First-principles data

| compound | system | method | remark | energy of the N-enriched interface relative to the stoichiometric one (N2 reservoir at 0 K, no corrections) [eV per N added] |
|---|---|---|---|---|
| a shorted capacitor of wurtzite AlN (0001) between Ru(0001) electrodes | 8 cation planes thick, hcp Ru strained to fit the film, abrupt single-domain model, with 1/3 N added for each outermost cation at its top interface, polarized away from the top interface | r2SCAN+rVV10 | not checked against measurements; includes any change in the interface's reconstruction | 0.66 |
| MFM capacitor at V = 0 (film: Pca21 Hf0.5Zr0.5O2 (001), both electrodes: IrO2 (100) with O termination) | 8 cation planes thick, ordered alloy, rutile IrO2 strained to fit the film, abrupt single-domain model, polarization counted from cubic fluorite, with 1/2 N added for each outermost cation at its top interface, polarized toward the top interface | LDA on r2SCAN+rVV10 geometries | not checked against measurements; the reference film became distorted at an interface; includes any change in the interface's reconstruction | 1.24 |